Calculated properties

3C-GeC by HSE06@PBE => computed minimum direct energy gap 4.269 eV
PBr₃ (space group No. 173), +1% (0001) biaxial strain by PBE0 => computed minimum direct energy gap 4.794 eV
BeLiP (space group No. 129), +1.5% (001) biaxial strain by GW (G0W0 from LDA) => computed minimum direct energy gap 2.437 eV
ordered AlSe₀.₅S₀.₅ (space group No. 160), at 6 GPa by HSE06@PBE => computed minimum direct energy gap 3.160 eV